Simulation summary

PBEsol+DMFT gives Sb substituting for P (next to 2 Co, 1 Fe and 1 P) in FeCoP4 (space group P2/m) (1 in 16) a maximum PM-phase persistent d-shell moment of 0.585 μ_B and a largest unscreened (instantaneous) d-shell local moment of 1.627 μ_B.
PBEsol gives Ru3Ir2NiAl2 (space group #123) a second-order elastic constant C33 of 328.9 GPa, a second-order elastic constant C44 of 192.4 GPa, a Poisson's ratio (Voigt–Reuss–Hill average) of 0.255, a polycrystalline P-wave velocity of 6.088 km/s, a S-wave velocity of the polycrystalline material of 3.493 km/s and a Debye temperature derived from elastic moduli of 490.1 K.
HSE06 predicts that Ti2RuCoSi2 (space group #31) (remark: doubtful: it includes the strain energy of another functional's geometry) has a formation energy from the elements of -0.80 eV per atom.
r2SCAN gives the point defect Hf_La (site 1 of 2) in MgLa3In12 (space group #123) (substituted fraction x = 1/6) a unit cell dimension a of 4.731 Å, a c of 18.37 Å, an average nearest-neighbor distance at the 12-coordinate dopant site of 3.255 Å and a change in cell volume per atom of -2.490 %.
PBEsol predicts that PdCu4Zn5 (space group #123) has a formation energy from the elements of -0.19 eV per atom.
vdW-DF3-opt2 gives the (001) facet of Ti3CuAl2 (space group #10) (20.5-Å-thick slab) a calculated Eg of 0.00 eV.
PBEsol+DMFT gives Hf2ZrCr2N5 (space group #166) a maximum PM-phase persistent d-shell moment of 2.386 μ_B and a largest unscreened (instantaneous) d-shell local moment of 2.742 μ_B.
r2SCAN gives Hf2InN (space group #166) a N(E) within ~0.4 eV of EF of 0.365 states/eV per atom.
r2SCAN predicts that Mg2Cd3STe4 (space group #44) has a unit cell dimension a of 4.516 Å, a b of 22.60 Å, a c of 6.312 Å, a mass per unit volume of 4.785 g/cc, a nearest-neighbor distance averaged over all atoms of 2.682 Å and a mean nearest-neighbour distance of Mg of 2.453 Å.
PET-OMAD-S (machine-learned potential) predicts that Cd2MgZn3S6 (space group #6) has a Hill shear modulus of 22.32 GPa, a VRH-averaged elastic modulus E of 60.13 GPa, a highest Gamma-point phonon wavenumber of the calculated cell of 360.7 cm⁻¹, an enthalpy of mixing ΔH_mix from the R3m end members CdZn2S3 and CdMg2S3 of 4.361 meV per atom, a Poisson's ratio (Voigt–Reuss–Hill average) of 0.347 and a polycrystalline P-wave velocity of 4.826 km/s.
SevenNet-l3i5 (machine-learned potential) predicts that a neutral U-on-Ni antisite (6-fold site) in UNi5 (space group F-43m) (24-atom cell, Ni-rich) has a ΔEf of 2.52 eV.
PET-OMAD-S (machine-learned potential) gives the point defect Va_La[0] (site 2 of 4) in La9AlSn2 (space group #123) (supercell size: 24 atoms, reference: pure elements) a ΔEf of 1.19 eV.
rMS-RPBEl predicts that the (010) facet of RaN2 (space group #15) (4.5-Å-thick slab) has a N(E) within ~0.2 eV of EF of 0.678 states/eV per atom.
HLE17 gives ordered Hf0.5Ti0.5N (space group #141) a N(E) within ~0.2 eV of EF of 0.449 states/eV per atom.
LDA gives a neutral In vacancy (site 5 of 6) in In6NP3As2 (space group Pm) (24-atom cell) (remark: doubtful) a total magnetic moment per cell of 0.331 μ_B and a largest local magnetic moment (spin contribution) of 0.093 μ_B.
PBEsol predicts that a neutral F vacancy (2-fold site) in Rb2NaNbOF5 (space group I4mm) (30-atom cell) (remark: doubtful: the average over energy may be far from the value at the Fermi level itself, and can even change the other way) has a N(E) within ~0.4 eV of EF of 0.389 states/eV per atom.
Stillinger-Weber (force field) gives the (100) facet of ordered Cd0.8Hg0.2Se (space group #119) (8.6-Å-thick slab) an E_surf of 0.73 J m-2.
HSE12 predicts that ScFe2Pt9 (space group #123) (remark: not the ground state) has a N(E) within ~0.4 eV of EF of 0.268 states/eV per atom, a spin polarization P close to the Fermi level of -18.35 % and a largest local magnetic moment (spin contribution) of 3.947 μ_B.
rev-vdW-DF2 gives In2Se5 (space group #9) a volume per atom of 27.6 A^3/atom.
r2SCAN predicts that ZrTiGe (space group #46) has an average distance between Ti and its 15 nearest neighbours of 3.144 Å.
r2SCAN predicts that the point defect Zn_Cu (next to 5 Al, 2 Cu and 3 Pt) in Pt2Cu3Al4 (space group #10) (substituted fraction x = 1/12) has a N(E) within ~0.4 eV of EF of 0.329 states/eV per atom.
PBEsol gives the (001) facet of NbW6Mo5 (space group #71) (13.4-Å-thick slab) (remark: doubtful) a N(E) within ~0.2 eV of EF of 0.657 states/eV per atom.
BEEF-vdW predicts that BaRh2SnAs (space group I4mm) has a N(E) within ~0.4 eV of EF of 0.522 states/eV per atom.
rVV10 predicts that the point defect Va_Te[0] (site 2 of 2) in ordered GaTe0.5Se0.5 (space group #2) (supercell size: 32 atoms, reference: pure elements) has a ΔEf of 2.25 eV.